Calculated properties

crystal  space group  system  theory  remark  result
product complex of the gas-phase ligand metathesis NbBr5 + Al(N(CH3)2)3 → Nb(N(CH3)2)Br4 + Al(N(CH3)2)2Br  -  multiplicity = 1  r2SCAN-D4//ωB97X-D3(BJ)  not checked against measurements  relative enthalpy ΔH at 298 K (isolated reactants taken as zero) -139.7 kJ mol⁻¹
fragmentation of adsorbed CH2CCHC into CH2C and CHC adspecies on Al-terminated Ni2Al3(10-11)  -  -  rev-vdW-DF2  -  dTS(C–C) of the breaking bond 2.16 angstrom; rigid-slab imaginary frequency at the first-order saddle point, given as a positive number 251 cm⁻¹; net QTAIM charge on the adsorbate in the transition state -4.40 e; ZPE difference between transition state and initial state -0.09 eV
a single Ge adatom on Zr(0001)  -  -  transition-state theory on r2SCAN+rVV10 with PBEsol's prefactor  this method missed its lab check on barriers; the slab's magnetism may be an artefact; only a scale, as the barrier is under 3 kT  per-path rate constant for hopping in the lowest-barrier direction at 250 °C 2.8e+11 s⁻¹; per-path rate constant for hopping in the lowest-barrier direction at 400 °C 4.8e+11 s⁻¹
amorphous InZnO_x (In/Zn = 2/1)  -  In atom (neighbours O at 2.07, 2.11, 2.21 and 2.24 Å; H at 1.75 Å; nearest metal Zn at 3.25 Å; 1.75 Å from the defect) at an O vacancy holding two H (charge 0; as two H on metals; the missing O was bonded to 4 In; nearest metals In at 2.1 Å, In at 2.3 Å, In at 2.4 Å, In at 2.8 Å and Zn at 3.7 Å)  LAK ΔSCF on r2SCAN geometries  not checked against measurements; a learned potential made the glass  In 3d core-level shift (CLS) from the mean In binding energy in the pristine film 0.04 eV
C  Fd-3m  B on C's site next to Mg on C's site, charge +1, spin 1, about C3v symmetry, nucleus: C with 4 C at 1.53 to 1.54 Å, 2.35 Å from the atom with the most spin, mean of 6 alike  PBEsol on HSE06 geometries  -  isotropic ¹³C hyperfine coupling constant 9.64 MHz; anisotropic ¹³C HFC A_aniso (A∥ = A_iso + 2A_aniso) 2.42 MHz; Voronoi spin population of the atom 0.035 electrons
product complex (PC) for the ligand exchange InH2Cl(g) + AlH3(g) → InH3(g) + AlH2Cl(g)  -  multiplicity = 1  ωB97X-D3(BJ)  -  Mayer bond order of the additional H–Al bond between the two reactants 0.57; sum of Hirshfeld charges on the atoms of the first reactant 0.01 e
amorphous In-Zn oxide (In:Zn = 1:3)  -  O atom (bonded to 2 In and 2 Zn at 1.89 to 2.43 Å), defect-free, quenched sample 7  LAK on r2SCAN geometries  such values missed their lab check; a learned potential made the glass  ¹⁷O quadrupole coupling constant (C_Q) 3.25 MHz
oxygen vacancy near the a-Y2O3/a-SiO2 interface  -  5.3 Å from interface 1 in a-Y2O3, coordinated by 3 Y  r²SCAN  one site in one model; a lower structure may be missing; the same calculation in HSE06 missed its lab check  thermodynamic transition level ε(+2/+1) relative to the valence band maximum of amorphous Y2O3 2.80 eV
fluorinated α-Al2O3(0001), with 15.3 F per nm²  -  reaction Al(SCH3)2* + F* → Al vacancy + AlF(SCH3)2(g) at a top Al atom (originally bonded to 3 O and 3 F), 1.37 nm² cell  ωB97M-V//r2SCAN+rVV10  not checked against measurements; a state may be metastable  energy to desorb the etch product 2.70 eV
ScAl  Pm-3m  free-standing 1.86 nm thick (100) film, 11 atomic layers, both faces Al-terminated, 300 K, current along [011]  PBEsol on rescaled r2SCAN geometries  not checked against measurements  width-normalized ballistic conductance 10.1 G₀/nm; specific ballistic conductance Gb/A 0.425 ×10¹⁵ S/m²; area-normalized ballistic conductance relative to bulk 1.12; σ/σ_bulk (same constant τ) 1.03
Cu substituting for Al at the coincidence interface of RuAl(110) with Si-terminated 3C-SiC(111)  -  one solute atom per 1.64 nm², matched at 13:20 surface cells, rotated by 16.1°, SiC strained by 0.8% and -1.3%  r²SCAN  not checked against measurements; an idealized interface, with no sites tried inside the SiC; the host has moments that may be an artifact  solute segregation energy to the energetically preferred site from a substitutional site in bulk RuAl (negative if bound) -0.91 eV
near-interface V_N, SiO2 on the polar faces of Al0.25Ga0.75N  -  0.7 Å into the Al0.25Ga0.75N from interface 2, the N face, (000-1), of Al0.25Ga0.75N against SiO2, total charge +2, reaction: H in the N vacancy → the vacancy + H on a nearby anion  r2SCAN + harmonic transition-state theory  one path at one site in one model; may include a change elsewhere in the stack; the products have a lower arrangement; only H's modes are counted; no tunnelling; not checked against measurements  reverse H/D kinetic isotope effect at 125 °C 3.9; reverse H/D kinetic isotope effect at 400 °C 2.4
gaseous Cr(CO)4(PF3)  -  name: tetracarbonyl(trifluorophosphine)chromium  G0W0@ωB97X-D3(BJ)//ωB97X-D3(BJ)  not checked against measurements  vertical ionization energy from occupied level 1 (counted from the HOMO, degenerate levels as one) 8.1 eV; vertical ionization energy from occupied level 2 (counted from the HOMO, degenerate levels as one) 8.4 eV; vertical ionization energy from occupied level 3 (counted from the HOMO, degenerate levels as one) 12.6 eV; vertical ionization energy from occupied level 4 (counted from the HOMO, degenerate levels as one) 14.3 eV; vertical ionization energy from occupied level 5 (counted from the HOMO, degenerate levels as one) 14.3 eV; vertical ionization energy from occupied level 6 (counted from the HOMO, degenerate levels as one) 14.7 eV
missing O atom with 2 H atoms added, near the boundary of amorphous HfO2 on amorphous InGaZnO4  -  in the amorphous InGaZnO4, 2.0 Å away from interface 2  HSE  one site in one model; a nearby site is lower; a lower state of another sort isn't counted; a lower structure may be missing; the passivant doesn't stay bonded at the defect; not checked against measurements  passivation reaction energy at the midgap Fermi level of amorphous InGaZnO4, chemical potential set by H2 molecules (negative if exothermic) -3.44 eV
clean Co(0001)  -  C atom (bonded to 2 H, N and C) of intact adsorbed BuNH2, coverage 1.19 × 10¹⁴ cm⁻²  r2SCAN ΔSCF on r2SCAN+rVV10 geometries  not checked against measurements; the hole is probably overscreened in this small cell  core-level C 1s binding-energy shift (relative to C bonded to 2 H, N and C in gaseous BuNH2, after adding the adsorbate-free surface's work function) -0.33 eV; final-state (screening) part of the C 1s shift (relative to C bonded to 2 H, N and C in gaseous BuNH2, after adding the adsorbate-free surface's work function) -2.14 eV
trivalent Si center back-bonded to two Si atoms and one O atom near the Si(001)/HfO2 interface  -  0.6 Å into the Si from interface 2, the lower (001) face of Si against HfO2, total charge 0, reaction: Si-H + H2O → Si-OH + H2  HSE06 + transition-state theory with a kT/h prefactor  one path at one site in one model; more than one step, with one saddle converged; not checked against measurements  lg(kf/s⁻¹), ZPE-corrected, at 125 °C -7.2; lg(kf/s⁻¹), ZPE-corrected, at 400 °C 1.3; log10 of the ZPE-corrected reverse rate constant in s⁻¹ at 125 °C -18.8; log10 of the ZPE-corrected reverse rate constant in s⁻¹ at 400 °C -5.6